DFT results

InGaZnO₄ quenched into the amorphous state at 3 K ps⁻¹, O atom (bonded to 2 In, 1 Ga and 1 Zn; 3.00 Å from the defect) at interstitial H (charge -1; as a hydroxyl; nearest metals Ga at 2.4 Å, Ga at 2.4 Å, In at 2.6 Å, In at 2.7 Å and In at 2.9 Å); HSE06 on r2SCAN geometries (remark: such values missed their lab check; a learned potential made the glass; metals trap two of the electrons, and in HSE06 such forms are almost never as stable as charge +1); nuclear quadrupole coupling constant C_Q of ¹⁷O 3.34 MHz
amorphous Ga-Zn mixed oxide with a molar Ga-to-Zn ratio of 2:1, O atom (bonded to 2 Ga and 1 Zn at 1.84 to 1.94 Å), quenched, defect-free, sample ID 1; r2SCAN meta-GGA (remark: such values missed their lab check; a learned potential made the glass); nuclear quadrupole coupling constant C_Q of ¹⁷O 5.37 MHz; quadrupole asymmetry parameter η 0.51
amorphous In-Ga-Zn oxide (In:Ga:Zn = 1:1:2), O atom (bonded to 2 In and 2 Zn at 1.91 to 2.32 Å), defect-free, quenched sample 4; r2SCAN meta-GGA (remark: such values missed their lab check; a learned potential made the glass); nuclear quadrupole coupling constant C_Q of ¹⁷O -2.49 MHz; quadrupole asymmetry parameter η 0.70
amorphous InGaZnO_x (In/Ga/Zn molar ratio 3/1/2), O atom (bonded to 2 Ga and 2 Zn; 3.18 Å from the defect) at an O vacancy (charge +2; the missing O was bonded to 2 In and 1 Ga; nearest metals Ga at 2.4 Å, In at 2.6 Å, Ga at 3.2 Å, In at 3.3 Å and Zn at 3.4 Å); LAK on r2SCAN geometries (remark: such values missed their lab check; a learned potential made the glass); nuclear quadrupole coupling constant C_Q of ¹⁷O -2.73 MHz